Simulation summary

PBEsol gives the (100) facet of Rh₂LaP₂ in I4/mmm (6.2 Å thick) a specific surface energy of 1.64 J m⁻².

HSE06 predicts that the (010) surface of PtAg in Pmmn (7.1 Å film) (remark: doubtful: it includes the strain energy of another functional's geometry) has a specific surface energy of 1.16 J m⁻².

r2SCAN+rVV10 predicts that the (0001) facet of NiGeO₃ in R3̄ (18.2 Å thick) has a specific surface energy of 1.25 J m⁻².

MACE-MPA-0 (machine-learned potential) predicts that the (100) facet of Ga₄Sc₂La in Immm (8.1 Å thick) has a specific surface energy of 1.11 J m⁻².